When (HF)3(NF3) (P1) is calculated with the Bethe-Salpeter equation for an X-ray absorption spectrum (on r2SCAN's bands), the Bethe–Salpeter N 1s photoabsorption cross section at the lowest-energy peak is 24.445 Mb.

We ran the Bethe-Salpeter equation for an X-ray absorption spectrum (on r2SCAN's bands) on HCN (Imm2, #44) and found that its Bethe–Salpeter N 1s photoabsorption cross section at the lowest-energy peak is 10.436 Mb.